Computed values

PBEsol gives Sc<sub>2</sub>YAl<sub>2</sub>N<sub>5</sub> in R3m, rhombohedral (+3% (0001) biaxial strain) an E(ε) − E(0) of 27.60 meV/atom and an avg. in-plane stress (+ = tension) of 13.18 GPa.
LDA gives Mg<sub>2</sub>TiGeO<sub>6</sub> in R3, rhombohedral (remark: doubtful: it includes the strain energy of another functional's geometry) a formation energy per atom of -2.89 eV atom⁻¹.
PBEsol+U gives LaEuPo2 in P4/mmm a density of states within about 0.4 eV of the Fermi energy of 0.470 states/eV per atom, a spin polarization near E<sub>F</sub> of 6.95 % and a highest spin moment of any atom of 6.750 μB.
PET-OMAD-S (machine-learned potential) gives Ti<sub>6</sub>InPb in Pm-3, cubic a V/N of 17.6 Å³/atom.